When Mn2RuSi in Pmmm is calculated with PET-OMat-S (machine-learned potential), the energy of formation is -0.33 eV/atom.
When ordered Ti0.4Zr0.6S0.8Se1.2 in P3m1 is calculated with DFT (LDA) (remark: doubtful: it includes the strain energy of another functional's geometry), the energy of formation is -1.33 eV/atom.
When BeOsGe in I4mm is calculated with PET-OMat-S (machine-learned potential), the energy of formation is -0.18 eV/atom.
We ran r2SCAN+rVV10 on TaMoSSe3 in P3m1 and found that its energy of formation is -0.89 eV/atom.
When CsTlCu2Br2Cl2 in C2 is calculated with DFT-HSE06 (remark: doubtful: it relaxed to a cell whose proportions differ from the given one's by over 8%), the energy of formation is -1.07 eV/atom.
When Cs3AuCl2 in I4/mmm is calculated with r2SCAN+rVV10, the energy of formation is -1.61 eV/atom.
We ran SevenNet-l3i5 (machine-learned potential) on Ta2MoVC4 in Pmm2 and found that its energy of formation is -0.19 eV/atom.
We ran DFT-r2SCAN on NaTlS2 in R3m and found that its energy of formation is -0.66 eV/atom.
When VMo in Pm-3m (superlattice with 1/1 periodicity) is calculated with revTPSS, the energy of formation is -0.13 eV/atom.
We ran DFT-HSE06 on NbAu5 in Cmmm and found that its energy of formation is 0.08 eV/atom.
We ran DFT-PBEsol on TiVP in Pmmn and found that its energy of formation is -1.13 eV/atom.
We ran DFT-HSE06 on ordered Ge0.5Si2.5C in R3m and found that its energy of formation is 0.36 eV/atom.